Computed values

amorphous InGaZnO4 of low density (4.75 g/cm³), Zn atom (neighbours O at 1.90, 1.93 and 1.94 Å; H at 1.76 Å; nearest metal Zn at 2.92 Å; 1.76 Å from the defect) at interstitial H (charge 0; as H on metal; nearest metals Zn at 1.8 Å, Zn at 1.8 Å, In at 2.7 Å, Ga at 2.9 Å and In at 3.1 Å) by LAK on r²SCAN geometries (remark: a learned potential made the glass; the structure isn't a minimum in HSE06; the isotropic part lacks core polarization; this form is never the stable one in HSE06) -> isotropic ⁶⁷Zn hyperfine coupling -10.1 MHz, principal ⁶⁷Zn hyperfine value (smallest in size) 5.6 MHz, principal ⁶⁷Zn hyperfine value (middle in size) -11.9 MHz, principal ⁶⁷Zn hyperfine value (largest in size) -24.1 MHz
elementary step Ir(CH2CHCH2)2* + O* → Ir(CH2CHCH2)(CH2CCH2)* + OH* on Ir(211) by RPBE//rev-vdW-DF2 -> activation barrier from the separately adsorbed reactants 1.84 eV
clean TiN(100), Hf atom (in C9H24HfN3; bonded to 3 N, and to N of the surface) of the adsorbed product of the step Hf(NEtMe)4 → Hf(NEtMe)3* + NEtMe*, adsorption density 0.86 nm⁻² by r²SCAN ΔSCF on r²SCAN+rVV10 geometries (remark: its lab check passed, but had no case like this; its calibration, in a metal, may not carry over; the product may have lower forms; less sure for a transition metal in a compound) -> core-level Hf 4f7/2 binding energy (from the Fermi level, calibrated to one measured line) 15.77 eV
amorphous WO3 slab with a surface OH density of 4.1 per nm², modeling the native oxide on tungsten, reaction pyridine → C5H4N* + H* (by C-H scission), cell footprint 1.46 nm² by ωB97M-V//r²SCAN+rVV10 (remark: r2SCAN+rVV10 missed its lab check on barriers; a lower path may exist; one patch of a glass that a learned potential made) -> activation barrier (from the adsorbed state) 2.94 eV, transition-state energy (relative to the separated reactants) 1.77 eV
tetragonal SrIn4 [No. 139], r²SCAN geometry by r²SCAN with spin–orbit coupling + Boltzmann transport with a constant mean free path (remark: the same calculation in r2SCAN missed its lab check; so anisotropic that a polycrystal's value can lie far from the mean) -> apparent carrier density from the size of the mean Hall coefficient at 295 K 0.579 ×10²² cm⁻³, Hall mobility at 295 K per nm of mean free path 3.58 cm²/(V s)
Al(CH3)3 + N2H4 → Al(NH2NH)(CH3)2 + CH4 (gas-phase protonolysis) by r²SCAN-D4//ωB97X-D3(BJ) (remark: the same calculation in ωB97M-V missed its lab check on activation energies) -> activation enthalpy at 298 K (from separated reactants, singlet path) -5.8 kJ/mol
two-atom system of uncharged Na and Te in free space, most stable electronic state found, plus sign indicates excess positive charge on the Te side by scalar-relativistic r²SCAN -> dipole moment (0.25 Å apart) 2.62 D, dipole moment (0.3 Å apart) 0.05 D, dipole moment (0.35 Å apart) 0.77 D, dipole moment (0.45 Å apart) -1.32 D, dipole moment (0.5 Å apart) -0.81 D, dipole moment (0.6 Å apart) 2.03 D
gas-phase dissociation SiH3(NMe2) → SiH3 + NMe2 by B2GP-PLYP-D3(BJ)//ωB97X-D3(BJ) (remark: not checked against measurements) -> bond dissociation energy at 0 K 3.79 eV
regular Al-O bond near the interface of Al2O3 on cation-terminated In0.5Ga0.5As(001), 1.3 Å into the amorphous Al2O3 from interface 1, the upper cation-terminated (001) face of In0.5Ga0.5As against Al2O3, total charge 0, reaction: among the atoms of Al-O + H2, a step that breaks Ga-O, O-Al, O-Al and H-H and forms Ga-H, In-O and O-H by r²SCAN+rVV10 (remark: one path at one site in one model; a more direct path may be much lower; the start differs between HSE06 and r2SCAN; not checked against measurements) -> forward barrier 1.79 eV
cubic silicon [No. 227], Fe on an interstitial site at the Shockley partial with a 90° angle between Burgers vector and dislocation line, Burgers vector 1/6⟨112⟩, line along ⟨110⟩, glide plane (111), core structure: glide set, with the double-period reconstruction, one defect per 15.4 Å of line by HSE06 on r²SCAN geometries (remark: not checked against measurements) -> most stable charge state (at the core, Fermi level at mid-gap) 1 e, most stable charge state (in the bulk, Fermi level at mid-gap) 1 e, transition level above the bulk valence band (+1/0, at the core) 0.73 eV, transition level above the bulk valence band (+1/0, in the bulk) 0.75 eV
gas-phase ion-pair formation e⁻ + RhCp(CO)(NCMe) → RhCp(NCMe)⁻ + CO⁺ + e⁻, NCMe: acetonitrile by r²SCAN-D4//ωB97X-D3(BJ) (remark: not checked against measurements) -> thermochemical threshold energy at 0 K 15.57 eV
a-TiO2 slab with 4.1 surface OH per nm², (ethylcyclopentadienyl)(pyrrolyl)ruthenium adsorbed, 10 Pa gas pressure, 1.46 nm² cell by transition-state theory on HSE06-D3(BJ)//r²SCAN+rVV10 (remark: not checked against measurements; one patch of a glass that a learned potential made) -> log10 of the equilibrium fractional coverage by the intact molecule, ignoring reactions (250 °C) 0.0
In/1H-MoSe2 monolayer with one upper-face Se monovacancy (one In atom, no substrate) by RPBE on r²SCAN+rVV10 geometries (remark: not checked against measurements) -> barrier to pass through the sheet from where it lands (from above) 5.67 eV, barrier to pass through the sheet from where it lands (from below) 5.11 eV
a-SiO2 slab with 4.1 surface OH per nm², reaction O-[C8H11O2Si]* + MoO2Cl2 → O-MoOCl2(O[C8H11O2Si])* at a full inhibitor layer of trimethoxy(phenyl)silane (bound by SiPh(OMe)3 + H* → SiC8H11O2* + CH4O; 2.1 per nm²), less one molecule per cell,, cell footprint 1.45 nm² by HSE06-D3(BJ)//r²SCAN+rVV10 (remark: not checked against measurements; one patch of a glass that a learned potential made; the reference layer relaxed to a lower form; the slab has a lower form) -> transition-state energy (relative to the separated reactants) 0.86 eV, activation barrier (from the adsorbed state) 1.96 eV, reaction energy (from the separated reactants to the adsorbed products) -0.11 eV
amorphous In-Ga-Zn oxide (In:Ga:Zn = 5:1:3), O atom (bonded to 2 In and 2 Zn; 3.25 Å from the defect) at an O vacancy (charge 0; the missing O was bonded to 3 In and 1 Zn; nearest metals Zn at 1.6 Å, In at 2.0 Å, In at 2.2 Å, In at 2.4 Å and In at 3.6 Å) by r²SCAN (remark: such values missed their lab check; a learned potential made the glass; it may ionize in a larger cell) -> quadrupole coupling C_Q of ¹⁷O 2.69 MHz, field-gradient asymmetry η 0.87
gaseous W4Cl16S4, from the crystal with space group P21/c, 2 formula units per primitive cell by r²SCAN on an unrelaxed geometry taken from a crystal -> energy of the S = 1 state relative to the S = 0 state 218 kJ/mol, energy of the S = 2 state relative to the S = 0 state 434 kJ/mol, energy of the S = 4 state relative to the S = 0 state 867 kJ/mol, energy of the S = 6 state relative to the S = 0 state 1421 kJ/mol